| crystal | symmetry | system | functional | work function [eV] |
|---|---|---|---|---|
| Ti5ZnGa2 | I4/mmm | (100) surface, 9.9 Å film | LDA | 3.7 |